SnCd₃Pb₄Se₈ (#6), neutral Pb vacancy (V_Pb) (site 3 of 4), 32-atom supercell / HSE / calculated widest DOS gap near the Fermi level E_F: 0.651 eV / calculated occupied-unoccupied gap: 0.000 eV
BeCsF₃ (#19), (001) surface, 19.4 Å slab / GGA-PBEsol / ionization energy: 7.18 eV
Hf₃ScC₂S₂ (#156), (112̄0) surface, 8.4 Å slab / GGA-PBEsol / work function φ: 3.42 eV
IrPt2S6 (C2/m), neutral S vacancy (next to 3 Pt), 27-atom cell / LDA / electronic DOS in a window of about ±0.4 eV centered on the Fermi energy: 0.421 states/eV per atom
Ir₂CaO₆ (#162), (101̄1) surface, 13.2 Å slab / PET-OMat-S (machine-learned potential) / surface energy: 0.81 J/m²
Al₂CuCo (#225), (110) surface, 10.2 Å slab / WC (remark: doubtful: it includes the strain energy of another functional's geometry) / surface energy: 1.61 J/m²
TlKS₃ (#9) / LDA / calculated widest DOS gap near the Fermi level E_F: 0.741 eV / calculated occupied-unoccupied gap: 0.741 eV
ScSe5 (Cmcm), sheet, 1 layer / rVV10 / ΔE_f: -0.50 eV atom⁻¹
Ni₃MnSe₄ (#215) / MACE-MPA-0 (machine-learned potential) / cell volume per atom: 19.4 Å³/atom
Y₃Ge₄ (#63) / LDA / electronic DOS in a window of about ±0.4 eV centered on the Fermi energy: 0.346 states/eV per atom
Ti2TaNbC3 (R3m) / r²SCAN / cell parameter a: 3.119 Å / lattice constant c: 29.74 Å / ρ_calc: 8.065 g cm⁻³ / mean distance to the closest neighbouring atom: 2.149 Å / minimum distance between any two atoms: 2.116 Å
WTiZrTe₆ (#149) / HSE (remark: doubtful: it includes the strain energy of another functional's geometry) / ZrTi₂Te₆–ZrW₂Te₆ mixing energy (P3̄1m endmembers as reference): 22.75 meV per atom
PuIn (P4/mmm) / r²SCAN / ΔE_f: -0.47 eV atom⁻¹
lithium niobite (LiNbO₂), Mn substitutional on Li (Mn_Li), 12.5% Mn doping / PBEsol+SOC / cell spin magnetic moment: 4.005 μ_B / maximum local spin moment: 4.102 μ_B / maximum absolute m_orb over all atomic sites: 0.046 μ_B
MoNbS₄ (#59), atomically thin sheet, 2-layer-thick film / r2SCAN+D3(BJ) / mean distance to the closest neighbouring atom: 2.419 Å / vertical height h between the lowest and highest atoms: 9.210 Å / mean interlayer spacing ⟨d⟩: 6.091 Å
Cu₆AuMn (#187) / r²SCAN (remark: not the ground state) / cell parameter a: 5.257 Å / lattice constant c: 4.258 Å
Ir₄La₂MgSi₃ (#21), Ni substitutional on Ir (Ni_Ir) (site 2 of 3), 1 in every 12 substituted / GGA-PBEsol / ΔE_sub: 0.96 eV
In₂AgSc₃ (#164), (101̄0) surface, 12.8 Å slab / BEEF-vdW (remark: doubtful: it includes the strain energy of another functional's geometry) / surface energy: 1.14 J/m²
Mg₄CsAs₃ (#123), neutral native Cs interstitial (Csᵢ), 32-atom host supercell, chemical potentials taken from the elemental phases / LAK (remark: doubtful: it includes the strain energy of another functional's geometry) / formation energy: 3.13 eV
WNbSi₃C₅ (#156), neutral C vacancy (V_C) (site 3 of 5), 40-atom host supercell, chemical potentials taken from the elemental phases / r²SCAN / formation energy: 3.58 eV
Ba4SbTe2Br (I4/mmm), neutral Te-on-Sb antisite, 40-atom cell, from the pure elements / AM05 (remark: doubtful) / formation energy: -0.74 eV
Mg2Pb2S3Se (Pm), Br substituting for S (site 3 of 3), 1 in 12 / r2SCAN+rVV10 / calculated widest DOS gap near the Fermi level E_F: 0.887 eV / calculated occupied-unoccupied gap: 0.000 eV
Ge2Si (C2221), Al substituting for Ge (site 2 of 3), 1 in 32 / GGA-PBEsol / calculated widest DOS gap near the Fermi level E_F: 0.488 eV / calculated occupied-unoccupied gap: 0.000 eV
WVNb₂C₃ (#160), (112̄0) surface, 6.1 Å slab / PET-MAD-S 1.6 (machine-learned potential) / surface energy: 2.96 J/m²
Cd4S3Se (R3m), Ga substituting for Cd (site 1 of 8), 1 in 24 / r²SCAN / cell parameter a: 4.200 Å / lattice constant c: 82.15 Å / mean dopant-site bond length (CN = 4): 2.353 Å / volume change per atom: -0.248 %
Cu₃AgSr₂P₄ (#115), neutral Cu on the P site (Cu_P) (site 1 of 3), 30-atom supercell / HSE12s / electronic DOS in a window of about ±0.4 eV centered on the Fermi energy: 0.255 states/eV per atom
Al₃ZnAg₄Sr₂ (#115) / r²SCAN / cell parameter a: 4.477 Å / lattice constant c: 10.97 Å
YPdAs (Pnma), (100) surface, 3.5 Å film / HSE / calculated minimum direct band gap: 0.427 eV
Cs2PtCl4 (P4/mmm), neutral Cs vacancy, 28-atom cell / GGA-PBEsol / cell spin magnetic moment: 1 μ_B / maximum local spin moment: 0.134 μ_B
ZnCo₂Si (#123), (110) surface, 11.4 Å slab / r²SCAN / mean distance to the closest neighbouring atom: 2.344 Å / slab thickness d between the centres of the outermost atoms: 9.811 Å / minimum distance between any two atoms: 2.251 Å
HgNaF₃ (#161) / PET-MAD-S 1.6 (machine-learned potential) / ΔE_f: -2.15 eV atom⁻¹
ordered Ga₀.₇₅Al₀.₂₅P₀.₃₇₅As₀.₆₂₅ (#6), neutral As on the Al site (As_Al) (site 1 of 2), 32-atom supercell / r²SCAN / calculated widest DOS gap near the Fermi level E_F: 0.216 eV / calculated occupied-unoccupied gap: 0.018 eV